r2SCAN+SOC run on CaLa4N4 [I4/m], (001) surface, 7.9 Å film finished: electron work function = 2.17 eV
PBEsol run on Ta2MoZn2 [P4/mbm] finished: volume per atom = 15.4 Å^3/atom
r²SCAN run on tetragonal Cs2TcBr4I2 [#139] (remark: doubtful: a missing or small moment may come from starting with too little spin, or none) finished: electronic DOS in a window of about ±0.4 eV centered on the Fermi energy = 0.881 states/eV per atom
r²SCAN run on Cr3Si-type Mo3Al finished: unit-cell parameter a = 4.945 Å [measured: a = 4.95 Å (A15)]